DFT results

## ordered K0.25Na1.75O (space group Imm2)
r2SCAN meta-GGA results
energy of mixing from K2O and Na2O in the P42/mnm structure: 17.00 meV/atom

## ordered K1.25Na0.75O (space group Imm2)
r2SCAN meta-GGA results
energy of mixing from K2O and Na2O in the P42/mnm structure: 18.72 meV/atom

## ordered K1.75Na0.25O (space group Imm2)
r²SCAN+D3(BJ) results
remark: doubtful: it includes the strain energy of another functional's geometry
energy of mixing from K2O and Na2O in the P42/mnm structure: 11.96 meV/atom

## KNaO (space group Cmmm)
RPA@r²SCAN results
energy of mixing from K2O and Na2O in the P42/mnm structure: 15.92 meV/atom